Simulation summary

At the HSE06 on r2SCAN geometries level, a Ga atom (bonded to 4 O; to 5 O without the defect; 3.20 Å from the defect) at an O vacancy holding one H (charge -1; as H on metal; the missing O was bonded to 1 In, 1 Ga and 2 Zn; nearest metals Zn at 1.3 Å, Ga at 1.9 Å, Zn at 1.9 Å, In at 2.6 Å and Ga at 3.2 Å) in amorphous InGaZnO4 cooled from the melt at 3 K/ps (remark: such values missed their lab check; a learned potential made the glass; it may ionize in a larger cell; metals trap two of the electrons, and in HSE06 such forms are almost never as stable as charge +1) shows a quadrupole interaction constant C_Q of the ⁷¹Ga nucleus of -18.0 MHz.
According to HSE06 on r2SCAN geometries, a Ga atom (bonded to 4 O; to 5 O without the defect; 2.19 Å from the defect) at an O vacancy with one H 2.8 Å away (charge -1; as H on metal; the missing O was bonded to 3 Ga; the metals nearest to the vacant site are Ga at 1.5 Å, Ga at 1.7 Å, Ga at 2.2 Å, Ga at 3.2 Å and Ga at 3.3 Å) in amorphous indium-gallium oxide (1:5 In:Ga) (remark: such values missed their lab check; a learned potential made the glass; metals trap two of the electrons, and in HSE06 such forms are almost never as stable as charge +1) has a quadrupole interaction constant C_Q of the ⁷¹Ga nucleus of 24.0 MHz.
According to HSE06 on r2SCAN geometries, a Ga atom (bonded to 4 O; 2.69 Å from the defect) at interstitial H (charge -1; as H on metal; nearest metals Ga at 1.6 Å, In at 2.5 Å, Ga at 2.7 Å, Ga at 2.8 Å and In at 3.5 Å) in amorphous In-Ga oxide (In:Ga = 1:2) (remark: such values missed their lab check; a learned potential made the glass; usually not the lowest form at this charge; includes a lasting rearrangement of the glass) has a quadrupole interaction constant C_Q of the ⁷¹Ga nucleus of 28.5 MHz.
According to r²SCAN, a Ga atom (bonded to 5 O at 1.88 to 1.99 Å) in amorphous In-Ga-Zn-O (In:Ga:Zn = 4:1:1) (pristine structure from quench run 5) (remark: such values missed their lab check; a learned potential made the glass) has a quadrupole interaction constant C_Q of the ⁷¹Ga nucleus of 21.8 MHz and an electric field gradient asymmetry parameter of 0.28.
According to r²SCAN, a Ga atom (bonded to 4 O; 3.39 Å from the defect) at interstitial H (charge -1; as a hydroxyl; nearest metals Zn at 2.3 Å, Ga at 2.5 Å, Ga at 3.1 Å, Zn at 3.4 Å and Ga at 3.4 Å) in amorphous gallium-zinc oxide (2:1 Ga:Zn) (remark: such values missed their lab check; a learned potential made the glass; metals trap two of the electrons) has a quadrupole interaction constant C_Q of the ⁷¹Ga nucleus of -16.5 MHz and an electric field gradient asymmetry parameter of 0.78.
According to LAK on r2SCAN geometries, a Ga atom (bonded to 5 O; 2.95 Å from the defect) at interstitial H (charge -1; as H on metal; nearest metals In at 1.8 Å, Ga at 2.2 Å, Zn at 2.6 Å, Zn at 2.7 Å and Ga at 2.9 Å) in amorphous In-Ga-Zn oxide (In:Ga:Zn = 5:1:6) (remark: such values missed their lab check; a learned potential made the glass; usually not the lowest form at this charge) has a quadrupole interaction constant C_Q of the ⁷¹Ga nucleus of 14.4 MHz.
According to HSE06 on r2SCAN geometries, a Ga atom (bonded to 4 O; 3.30 Å from the defect) at interstitial H (charge -1; as a hydroxyl; nearest metals Ga at 2.3 Å, In at 2.7 Å, In at 2.8 Å, In at 3.1 Å and Ga at 3.2 Å) in amorphous In-Ga-Zn-O (In:Ga:Zn = 2:3:1) (remark: such values missed their lab check; a learned potential made the glass; it may ionize in a larger cell; metals trap two of the electrons, and in HSE06 such forms are almost never as stable as charge +1) has a quadrupole interaction constant C_Q of the ⁷¹Ga nucleus of 19.6 MHz.
According to HSE06 on r2SCAN geometries, a Ga atom (bonded to 4 O at 1.81 to 1.90 Å) (the higher in coupling of 2 such) in amorphous gallium-zinc oxide (1:1 Ga:Zn) (pristine structure from quench run 4) (remark: such values missed their lab check; a learned potential made the glass) has a quadrupole interaction constant C_Q of the ⁷¹Ga nucleus of 19.7 MHz.
According to HSE06 on r2SCAN geometries, a Ga atom (bonded to 4 O; 3.06 Å from the defect) at an O vacancy holding two H (charge 0; as two H on metals; the missing O was bonded to 1 In, 1 Ga and 1 Zn; nearest metals Zn at 1.8 Å, Ga at 2.1 Å, In at 2.6 Å, Ga at 3.1 Å and Ga at 3.2 Å) in amorphous In-Ga-Zn oxide (In:Ga:Zn = 1:2:1) (remark: such values missed their lab check; a learned potential made the glass; the sign means little, as η is near 1) has a quadrupole interaction constant C_Q of the ⁷¹Ga nucleus of 19.6 MHz.
At the LAK on r2SCAN geometries level, a Ga atom (bonded to 4 O; 3.98 Å from the defect) at an O vacancy holding one H (charge +1; as H on metal; the missing O was bonded to 1 In, 1 Ga and 1 Zn; nearest metals Ga at 1.8 Å, In at 2.1 Å, Zn at 2.3 Å, Ga at 3.1 Å and In at 3.7 Å) in amorphous In-Ga-Zn-O (In:Ga:Zn = 3:2:1) (remark: such values missed their lab check; a learned potential made the glass) shows a quadrupole interaction constant C_Q of the ⁷¹Ga nucleus of -17.9 MHz.
At the HSE06 on r2SCAN geometries level, a Ga atom (bonded to 4 O at 1.80 to 1.88 Å) in amorphous gallium-zinc oxide (1:2 Ga:Zn) (pristine structure from quench run 7) (remark: such values missed their lab check; a learned potential made the glass) shows a quadrupole interaction constant C_Q of the ⁷¹Ga nucleus of -8.7 MHz.
At the HSE06 on r2SCAN geometries level, a Ga atom (bonded to 5 O; 3.38 Å from the defect) at an O vacancy holding one H (charge -1; as H on metal; the missing O was bonded to 2 In, 1 Ga and 1 Zn; nearest metals Ga at 2.1 Å, In at 2.2 Å, Zn at 2.2 Å, In at 2.4 Å and Zn at 3.2 Å) in amorphous In-Ga-Zn-O (In:Ga:Zn = 1:3:2) (remark: such values missed their lab check; a learned potential made the glass; it may ionize in a larger cell; metals trap two of the electrons, and in HSE06 such forms are almost never as stable as charge +1) shows a quadrupole interaction constant C_Q of the ⁷¹Ga nucleus of 13.1 MHz.
At the HSE06 on r2SCAN geometries level, a Ga atom (bonded to 4 O at 1.80 to 1.89 Å) (the 2nd highest in coupling of 3 such) in amorphous gallium-zinc oxide (5:1 Ga:Zn) (pristine structure from quench run 5) (remark: such values missed their lab check; a learned potential made the glass; the sign means little, as η is near 1) shows a quadrupole interaction constant C_Q of the ⁷¹Ga nucleus of -18.1 MHz.
At the LAK on r2SCAN geometries level, a Ga atom (bonded to 6 O; 2.67 Å from the defect) at interstitial H (charge -1; as a hydroxyl; nearest metals In at 2.5 Å, Ga at 2.7 Å, In at 2.8 Å, In at 2.8 Å and Ga at 2.9 Å) in amorphous indium-gallium oxide (2:1 In:Ga) (remark: such values missed their lab check; a learned potential made the glass; it may ionize in a larger cell; metals trap two of the electrons, and in HSE06 such forms are almost never as stable as charge +1; includes a lasting rearrangement of the glass) shows a quadrupole interaction constant C_Q of the ⁷¹Ga nucleus of 21.0 MHz.
At the r²SCAN level, a Ga atom (bonded to 4 O; to 5 O without the defect; 3.55 Å from the defect) at an O vacancy (charge +2; the missing O was bonded to 2 In and 1 Zn; nearest metals In at 1.7 Å, In at 2.4 Å, Zn at 2.8 Å, Ga at 3.1 Å and Zn at 3.5 Å) in amorphous In-Ga-Zn oxide (In:Ga:Zn = 2:1:2) (remark: such values missed their lab check; a learned potential made the glass) shows a quadrupole interaction constant C_Q of the ⁷¹Ga nucleus of -16.7 MHz and an electric field gradient asymmetry parameter of 0.70.
At the r²SCAN level, a Ga atom (bonded to 5 O; to 4 O without the defect; 2.46 Å from the defect) at interstitial H (charge -1; as a hydroxyl; nearest metals Ga at 2.5 Å, Zn at 2.7 Å, Ga at 2.8 Å, Zn at 2.9 Å and In at 2.9 Å) in amorphous In-Ga-Zn-O (In:Ga:Zn = 1:3:6) (remark: such values missed their lab check; a learned potential made the glass; metals trap two of the electrons, and in HSE06 such forms are almost never as stable as charge +1; includes a lasting rearrangement of the glass) shows a quadrupole interaction constant C_Q of the ⁷¹Ga nucleus of -11.5 MHz and an electric field gradient asymmetry parameter of 0.63.
At the LAK on r2SCAN geometries level, a Ga atom (bonded to 4 O; 3.55 Å from the defect) at an O vacancy (charge +2; the missing O was bonded to 1 In and 2 Zn; nearest metals Zn at 2.0 Å, Zn at 2.4 Å, In at 2.7 Å, Ga at 3.1 Å and Ga at 3.5 Å) in amorphous In-Ga-Zn-O (In:Ga:Zn = 1:1:2) (remark: such values missed their lab check; a learned potential made the glass) shows a quadrupole interaction constant C_Q of the ⁷¹Ga nucleus of -8.2 MHz.
According to r²SCAN, a Ga atom (bonded to 4 O; 3.87 Å from the defect) at interstitial H (charge +1; as a hydroxyl; nearest metals In at 2.4 Å, Ga at 2.4 Å, Ga at 2.5 Å, In at 2.6 Å and In at 3.8 Å) in amorphous indium-gallium oxide (1:1 In:Ga) (remark: such values missed their lab check; a learned potential made the glass) has a quadrupole interaction constant C_Q of the ⁷¹Ga nucleus of 16.4 MHz and an electric field gradient asymmetry parameter of 0.58.
According to HSE06 on r2SCAN geometries, a Ga atom (bonded to 4 O at 1.84 to 1.89 Å) in amorphous In-Ga-Zn-O (In:Ga:Zn = 2:1:3) (pristine structure from quench run 4) (remark: such values missed their lab check; a learned potential made the glass) has a quadrupole interaction constant C_Q of the ⁷¹Ga nucleus of -17.4 MHz.
According to HSE06 on r2SCAN geometries, a Ga atom (bonded to 4 O; 3.37 Å from the defect) at an O vacancy (charge +2; the missing O was bonded to 3 Ga; nearest metals Ga at 2.4 Å, Ga at 2.8 Å, Ga at 2.9 Å, Ga at 3.2 Å and Ga at 3.3 Å) in amorphous In-Ga-Zn-O (In:Ga:Zn = 1:4:1) (remark: such values missed their lab check; a learned potential made the glass; includes a lasting rearrangement of the glass) has a quadrupole interaction constant C_Q of the ⁷¹Ga nucleus of 22.5 MHz.
At the LAK on r2SCAN geometries level, a Ga atom (bonded to 4 O; 2.66 Å from the defect) at interstitial H (charge -1; as H on metal; nearest metals Ga at 1.6 Å, Ga at 2.0 Å, Ga at 2.7 Å, Ga at 2.9 Å and Ga at 2.9 Å) in amorphous Ga2O3 (a-Ga2O3) (remark: such values missed their lab check; a learned potential made the glass; usually not the lowest form at this charge) shows a quadrupole interaction constant C_Q of the ⁷¹Ga nucleus of 20.9 MHz.
According to r²SCAN, a Ga atom (bonded to 4 O at 1.83 to 1.88 Å) (the higher in coupling of 2 such) in amorphous In-Ga-Zn-O (In:Ga:Zn = 1:1:4) (pristine structure from quench run 5) (remark: such values missed their lab check; a learned potential made the glass) has a quadrupole interaction constant C_Q of the ⁷¹Ga nucleus of 15.2 MHz and an electric field gradient asymmetry parameter of 0.28.
At the HSE06 on r2SCAN geometries level, a Ga atom (bonded to 4 O; to 5 O without the defect; 2.09 Å from the defect) at an O vacancy (charge +2; the missing O was bonded to 1 In and 2 Ga; nearest metals Ga at 2.1 Å, Ga at 2.2 Å, In at 2.8 Å, In at 3.4 Å and In at 3.5 Å) in amorphous In-Ga-Zn oxide (In:Ga:Zn = 3:1:1) (remark: such values missed their lab check; a learned potential made the glass) shows a quadrupole interaction constant C_Q of the ⁷¹Ga nucleus of -23.4 MHz.
At the HSE06 on r2SCAN geometries level, a Ga atom (bonded to 4 O; 2.67 Å from the defect) at interstitial H (charge -1; as H on metal; nearest metals In at 1.9 Å, In at 2.0 Å, Ga at 2.7 Å, In at 3.2 Å and In at 3.2 Å) in amorphous indium-gallium oxide (3:1 In:Ga) (remark: such values missed their lab check; a learned potential made the glass; usually not the lowest form at this charge; includes a lasting rearrangement of the glass) shows a quadrupole interaction constant C_Q of the ⁷¹Ga nucleus of 19.0 MHz.